[r2SCAN meta-GGA] BiAgO₂ in C2/m: highest Γ-point phonon frequency of the simulation cell = 590.1 cm^-1
[PET-OMat-S (machine-learned potential)] SrBaBr₂I₂ in Imma: highest Γ-point phonon frequency of the simulation cell = 137.1 cm^-1
[r2SCAN+D3(BJ)] Ge₃Ga₃Sb₃SeS₂ in P31m: highest Γ-point phonon frequency of the simulation cell = 301.8 cm^-1, energy of mixing ΔE_mix (reference states: GeGaSbSe and GeGaSbS, both in space group P3m1) = -1.438 meV/atom
[PET-MAD-S 1.6 (machine-learned potential)] HfRh2Ga in I4/mmm: highest Γ-point phonon frequency of the simulation cell = 199.0 cm^-1
[PET-OMat-S (machine-learned potential)] ScAl₂CrN in P4/mmm, in the unit cell of CrFe₂ScN: highest Γ-point phonon frequency of the simulation cell = 661.3 cm^-1
[CHGNet 0.3.0 (machine-learned potential)] CoGe in Pnma, in the unit cell of CoSi: highest Γ-point phonon frequency of the simulation cell = 338.1 cm^-1
[r2SCAN+D3(BJ)] TiHf₂S₆ in R3̄: highest Γ-point phonon frequency of the simulation cell = 344.2 cm^-1
[r2SCAN meta-GGA] Al₄Au₃Pt₃Ca₂ in Cmmm: highest Γ-point phonon frequency of the simulation cell = 387.0 cm^-1
[PET-OMAD-S (machine-learned potential)] Mg₅Ba₃Ge₄ in P4̄3m: highest Γ-point phonon frequency of the simulation cell = 212.5 cm^-1
[DFT (PBEsol)] HgZn₃S₄ in P4̄3m: highest Γ-point phonon frequency of the simulation cell = 315.1 cm^-1, energy of mixing ΔE_mix (reference states: ZnS and HgS, both in space group F4̄3m) = 16.77 meV/atom
[r2SCAN+D3(BJ)] MoWS2Se2 in Cm: highest Γ-point phonon frequency of the simulation cell = 432.9 cm^-1, energy of mixing ΔE_mix (reference states: MoSSe and WSSe, both in space group Cm) = -2.444 meV/atom
[PET-OMat-S (machine-learned potential)] Pd3Cu in P4/mmm: highest Γ-point phonon frequency of the simulation cell = 222.2 cm^-1
[HSEsol] IrFeRbAs₂ in I4̄m2 (remark: doubtful: it relaxed to a cell whose proportions differ from the given one's by over 8%): highest Γ-point phonon frequency of the simulation cell = 293.3 cm^-1, largest atomic spin magnetic moment = 2.971 μ_B
[DFT (PBEsol)] K₂BrCl in P6̄m2: highest Γ-point phonon frequency of the simulation cell = 152.2 cm^-1, energy of mixing ΔE_mix (reference states: KCl and KBr, both in space group P63/mmc) = 9.264 meV/atom
[DFT (PBEsol)] MnFrBr₂Cl in Cmcm (remark: not the ground state): highest Γ-point phonon frequency of the simulation cell = 258.0 cm^-1, largest atomic spin magnetic moment = 4.401 μ_B, energy of mixing ΔE_mix (reference states: FrMnCl₃ and FrMnBr₃, both in space group P63/mmc) = 2.112 meV/atom
[r2SCAN+D3(BJ)] ScSeCl in P6₃mc: highest Γ-point phonon frequency of the simulation cell = 336.2 cm^-1
[HSE06+D3] TiS3 in P21/m: highest Γ-point phonon frequency of the simulation cell = 592.5 cm^-1
[DFT (PBEsol)] TiPbO₃ in R3c: highest Γ-point phonon frequency of the simulation cell = 795.5 cm^-1
[PET-OMat-S (machine-learned potential)] AuCaP in Cmcm: highest Γ-point phonon frequency of the simulation cell = 313.9 cm^-1
[MACE-MPA-0 (machine-learned potential)] Pb₃Si₂Ge in Cm: highest Γ-point phonon frequency of the simulation cell = 286.9 cm^-1
[DFT (PBEsol)] wurtzite MgS in P63mc: highest Γ-point phonon frequency of the simulation cell = 338.6 cm^-1
[MACE-MPA-0 (machine-learned potential)] MgCdGe4 in P2/m: highest Γ-point phonon frequency of the simulation cell = 214.7 cm^-1, energy of mixing ΔE_mix (reference states: MgGe₂ and CdGe₂, both in space group R3̄m) = 5.587 meV/atom
[r2SCAN meta-GGA] ScPO₃ in R3m: highest Γ-point phonon frequency of the simulation cell = 887.2 cm^-1
[r2SCAN meta-GGA] GaN4 in P-1 (remark: doubtful: a reported test of magnetic order or of stability may not show what is said of it): highest Γ-point phonon frequency of the simulation cell = 1847 cm^-1